Task: estimate the MACE-MPA-0 (machine-learned potential) result for Si4CGe3 (space group Amm2) (+1% uniaxial strain along [010], other dimensions held).
Answer: strain-induced change in total energy 0.833 meV atom⁻¹ and σ (uniaxial, tension positive) 1.431 GPa

Task: estimate the LDA result for Sn6SSe2Te3 (space group #12) (+2% isotropic strain within the (001) plane).
Answer: strain-induced change in total energy 5.426 meV atom⁻¹ and avg. in-plane stress (+ = tension) 1.560 GPa